Calculated properties

DFT-r2SCAN gives LuTaO<sub>4</sub> (lutetium tantalate) (I4<sub>1</sub>/a) a volumetric mass density of 9.80 g/cm³ and a cohesive energy of 7.45 eV per atom. When LuTaO4 (phase not stated) is measured, the density is 9.75 g/cm³.
r²SCAN+D4 predicts that YbBrF (P4/nmm) has a volumetric mass density of 7.57 g/cm³ and an E<sub>hull</sub> (compound itself excluded from the hull) of -57 meV per atom.
r²SCAN+rVV10 predicts that Zn(OCN)<sub>2</sub> (P-3m1) has a volumetric mass density of 2.90 g/cm³, an E<sub>hull</sub> (compound itself excluded from the hull) of 203 meV per atom and a cohesive energy of 5.24 eV per atom.
r²SCAN+rVV10 predicts that CsTl<sub>4</sub>BrF<sub>4</sub> (Cmmm) has a volumetric mass density of 7.47 g/cm³ and a cohesive energy of 3.41 eV per atom.
r²SCAN+rVV10 predicts that FeAl<sub>2</sub>S<sub>4</sub> (iron thioaluminate) (P-3m1) has a volumetric mass density of 2.84 g/cm³, an E<sub>hull</sub> (compound itself excluded from the hull) of 49 meV per atom and a cohesive energy of 4.54 eV per atom.
DFT-r2SCAN gives URhIn<sub>4</sub>Ga (P4/mmm) a volumetric mass density of 9.30 g/cm³, an E<sub>hull</sub> (compound itself excluded from the hull) of 35 meV per atom, a cohesive energy of 3.74 eV per atom and a total DOS at the Fermi energy of 0.38 per eV per atom.
DFT-r2SCAN gives Rh<sub>2</sub>Si (P-62m) a volumetric mass density of 9.62 g/cm³, an E<sub>hull</sub> (compound itself excluded from the hull) of 72 meV per atom, a cohesive energy of 5.86 eV per atom and a total DOS at the Fermi energy of 0.72 per eV per atom. Measurements on Rh2Si (α-Co2Si type, Pnma) find a density of 9.9 g/cm³.
DFT-r2SCAN predicts that Re2OsIrB2 (P3m1) (no spin) has a volumetric mass density of 18.41 g/cm³, a cohesive energy of 7.37 eV per atom and a total DOS at the Fermi energy of 0.48 per eV per atom.
DFT-r2SCAN predicts that C14 Laves phase LuOs<sub>2</sub> has a volumetric mass density of 17.79 g/cm³, an E<sub>hull</sub> (compound itself excluded from the hull) of -252 meV per atom, a cohesive energy of 7.26 eV per atom and a total DOS at the Fermi energy of 0.99 per eV per atom.
r²SCAN+rVV10 predicts that half-Heusler YPdBi (F-43m) has a volumetric mass density of 9.11 g/cm³, an E<sub>hull</sub> (compound itself excluded from the hull) of -137 meV per atom and a cohesive energy of 4.83 eV per atom.
DFT-r2SCAN gives Fe<sub>2</sub>GeS<sub>4</sub> (iron germanium sulfide) (P-42m) a volumetric mass density of 3.62 g/cm³ and a cohesive energy of 4.07 eV per atom.
DFT-r2SCAN gives LiTaO3 (Pnna) a volumetric mass density of 7.08 g/cm³, an E<sub>hull</sub> (compound itself excluded from the hull) of 36 meV per atom and a cohesive energy of 6.52 eV per atom. In the lab, LiTaO3 (trigonal, R3c) shows a density of 7.45 g/cm³ (single crystal, 298 K).